Compound, Symmetry, Case, Theory, Remark, Result
TiV₂C₂ (titanium vanadium carbide), #166, -, LDA, -, bulk modulus 249 GPa
MoAs2, C2/m, -, r2SCAN, -, density 8.02 g/cm³; energy above competing phases -18 meV/atom; cohesive energy 4.06 eV/atom; states at Fermi level 0.32 per eV per atom
Al₂GeSe(110), #33, -, r2SCAN, -, surface energy 0.62 J/m2
InBrCl₂, #136, -, r2SCAN+rVV10, -, "electrons' distance to the next band at their edge 0.55 eV; holes' least distance to the next band, among the states near their edge 0.12 eV; hole mass in the lightest direction 1.46 mₑ; hole mass in the heaviest direction 2.20 mₑ; distance from the holes' edge to the other spin's 0.00 eV; holes' distance to the next band at their edge 0.26 eV"
Hf7O13(TeO3), P1, -, r2SCAN, -, bulk modulus 202 GPa
Ti2CN, Pmma, -, r2SCAN, -, formation energy -1.50 eV/atom
intermetallic BaTa₁₆Ru₉, #129, -, r2SCAN, -, volume 18.4 Å³/atom
Sc₅Te₄Se₄, #12, -, r2SCAN+rVV10, -, density 5.06 g/cm³; energy above competing phases 78 meV/atom; cohesive energy 4.80 eV/atom; states at Fermi level 0.24 per eV per atom
Hg₃Cd₄Se₄S₃, #119, -, r2SCAN+rVV10, -, binding energy of a hydrogen-like donor 2.9 meV; orbital radius of a hydrogen-like donor 161.0 Å; static permittivity that screens a point charge 15.7
KXe34Cl, P-6m2, (11-21) surface, r2SCAN+rVV10, perhaps lowered by a distortion, surface energy 0.09 J/m2
La₂NpO₆ (lanthanum neptunium oxide), #70, spin polarisation off, r2SCAN, -, volume 14.4 Å³/atom
Ca4Ir7As6, Im-3m, (111) surface, r2SCAN, -, surface energy 1.08 J/m2
Sn3VMo3SbO16, Cmm2, -, r2SCAN, -, bulk modulus 211 GPa
KCuCO₃, #73, -, r2SCAN, -, formation energy -1.46 eV/atom
HfZrN₂ (hafnium zirconium nitride), #123, -, r2SCAN, -, magnetic moment 0.00 μB/atom
yttrium oxytungstate, #19, -, HSE06, -, calculated band gap 5.01 eV